DFT results

Crystal & System & Theory & Remark & Result \\
\hline
Ta((CH3)3CN)(CH3NCH2)(N(CH3)2)2 adsorbed on Si-terminated TaSi2(10-12) & - & rev-vdW-DF2 & - & longest C-N bond length in the adsorbate 1.50 Å; longest C-C bond length in the adsorbate 1.54 Å \\
AlH(iPr-amd) adsorbed on Al/Co-terminated CoAl(110) & iPr-amd: N,N'-diisopropylacetamidinate & rev-vdW-DF2 & - & longest C-N bond length in the adsorbate 1.46 Å; Al–H bond length in the adsorbate 1.95 Å \\
Mo(110) with adsorbed Mo(CH₃NCH₂)(N(CH₃)₂) & - & rev-vdW-DF2 & - & longest C-N bond length in the adsorbate 1.48 Å \\
Ta((CH3)3CN)(N(CH3)2)2(NH3) adsorbed on N-terminated ε-TaN(10-11) & - & rev-vdW-DF2 & - & longest C-N bond length in the adsorbate 1.49 Å \\
Al(iPr-amd)(C2H5) adsorbed on Al-terminated θ-CuAl2(001) & iPr-amd: N,N'-diisopropylacetamidinate & rev-vdW-DF2 & - & longest C-N bond length in the adsorbate 1.56 Å \\
surface-bound Co(CH₃CH(CH₃)NC(CH₃)NC(CH₃)CH₃) on CoSi (100), Co/Si-terminated & - & rev-vdW-DF2 & - & longest C-N bond length in the adsorbate 1.50 Å \\
Mo(CH3NCH2) adsorbed on Si-terminated Mo3Si(110) & - & rev-vdW-DF2 & - & longest C-N bond length in the adsorbate 1.47 Å \\
Hf(CH₃NCH₂)(N(CH₃)₂)3(ads) on HfN(100) with Hf/N surface termination & - & rev-vdW-DF2 & the program warned about an electronic state & longest C-N bond length in the adsorbate 1.48 Å \\
Nb(CH3NCH2)(N(CH3)2)4 adsorbed on Si-terminated NbSi2(10-12) & - & rev-vdW-DF2 & - & longest C-N bond length in the adsorbate 1.48 Å \\
Al(Me-amd)(C2H5) adsorbed on Al-terminated RuAl(100) & Me-amd: N,N'-dimethylacetamidinate & rev-vdW-DF2 & - & longest C-N bond length in the adsorbate 1.57 Å \\
Mo(CH3C(CH2)(CH3)N)((CH3)3CN)(N(CH3)2)2 adsorbed on Si-terminated tetragonal MoSi2(112) & - & rev-vdW-DF2 & - & longest C-N bond length in the adsorbate 1.49 Å \\